Calculated properties

* Cu3Au-type MgPt3, (110) face: DFT (PBEsol) work function 4.82 eV